compound, system, theory, remark, result
cyclo[CH2CH2CH2CHCH]* on Al-terminated NiAl(100), -, rev-vdW-DF2, -, "shortest interfacial C–Al bond, adsorbate C to surface Al 2.02 angstrom; longest C-C bond length in the adsorbate 1.58 angstrom"
cyclo[C(CH2CH3)CH2CH2CHCH]* on Al-terminated Ni2Al3(10-11), -, rev-vdW-DF2, -, "shortest interfacial C–Al bond, adsorbate C to surface Al 2.03 angstrom; longest C-C bond length in the adsorbate 1.56 angstrom"
CHCC adsorbed on Al/Cu-terminated θ-CuAl2(101), -, rev-vdW-DF2, the surface itself rearranges, "shortest interfacial C–Al bond, adsorbate C to surface Al 2.02 angstrom; shortest interfacial C–Cu bond, adsorbate C to surface Cu 2.17 angstrom; longest C-C bond length in the adsorbate 1.33 angstrom; length of the C–H bond in the adsorbed state 1.09 angstrom"
CH3CCHCCH2 adsorbed on Al-terminated RuAl(100) with 7.4 × 10¹⁴ atoms/cm² of predeposited Al, 1.07 nm² cell, rev-vdW-DF2, -, "shortest interfacial C–Al bond, adsorbate C to surface Al 1.99 angstrom; longest C-C bond length in the adsorbate 1.55 angstrom"
CH3CNCH3 adsorbed on Al/Cu-terminated η2-CuAl(001) (axes b < c < a), -, rev-vdW-DF2, -, "shortest interfacial C–Al bond, adsorbate C to surface Al 2.04 angstrom; shortest interfacial N–Al bond, adsorbate N to surface Al 1.98 angstrom; C-C bond length of the adsorbed species 1.50 angstrom; longest C-N bond length in the adsorbate 1.47 angstrom"
Cp adsorbed on Al-terminated D023-ZrAl3(110), -, rev-vdW-DF2, -, "shortest interfacial C–Al bond, adsorbate C to surface Al 2.23 angstrom; longest C-C bond length in the adsorbate 1.47 angstrom"